Calculated properties

Mo48Si12O40 with an amorphous structure (formed by rapid cooling of the melt) was studied in GGA-PBEsol (remark: its elements have begun to separate, so it may depend on the cell's size; a learned potential made the glass), where its typical distance from each Si atom to its closest Si neighbor equals 3.02 Å, its typical distance from Si to its nearest O neighbor equals 1.66 Å, its typical distance from Si to its nearest Mo neighbor equals 2.65 Å, its typical distance from each O atom to its closest O neighbor equals 2.55 Å, its typical distance from O to its nearest Mo neighbor equals 2.07 Å and its typical distance from each Mo atom to its closest Mo neighbor equals 2.52 Å.